First-principles data

With LDA, we obtain for cubic Ba$_{2}$GdSbO$_{6}$ [Fm$\bar{3}$m, #225] a total magnetic moment per atom of 0.70 μB per atom.
Calculations on orthorhombic neptunium [Pnma, #62] with r2SCAN yield a bulk modulus K of 159 GPa. In the lab, it shows a bulk modulus of 118 GPa (α, 298 K, high-pressure X-ray diffraction).
With LDA, we obtain for tetragonal PdInSn$_{4}$ [P4/mmm, #123] a calculated bandgap of 0.00 eV.
With r2SCAN, we obtain for Sc2PtCu2 [I4/mmm] (-2.4% uniaxial strain along [110]) a calculated bandgap of 0.00 eV.
Calculations on tetragonal Pt$_{2}$RhAl$_{3}$ [P4/mmm, #123] with PET-OMAD-S (machine-learned potential) yield a formation energy of -0.99 eV per atom.
With PBEsol, we obtain for LiNbRuGe [F-43m] a crystal density of 8.201 g/cm3, a ⟨d$_{NN}$⟩ of 2.620 Å, an a-axis lattice constant of 6.051 Å and an average Ge-site bond length (8 nearest neighbors) of 2.620 Å.
With mBEEF, we obtain for tetragonal barium iron tantalate [P4/mmm, #123] (P4/mmm order with 67% unlike pairs) (remark: not the ground state) a total magnetic moment per atom of 0.50 μB per atom.
Calculations on trigonal Sr$_{3}$Fe$_{2}$SnO$_{9}$ [P$\bar{3}$m1, #164] with PBEsol+DMFT yield a maximum long-time d-shell magnetic moment in the paramagnetic phase of 3.761 μB and a highest instantaneous on-site magnetic moment of the d electrons of 3.921 μB.